According to derived from a search for surface states (r2SCAN+rVV10), Be3TeSe2 (space group Cmc21) (remark: may differ on a face or cut of like energy) has a surface band gap as a percentage of the bulk gap at the semi-local level of 92 %.

At the the study of adsorption in the RPA (on RPBE's orbitals and structures) level, the (001) surface of Pt2SnGe (space group Pmmn) (sites: 2) shows an energy of on-top H relative to its most favourable other adsorption site in the random phase approximation of -0.02 eV.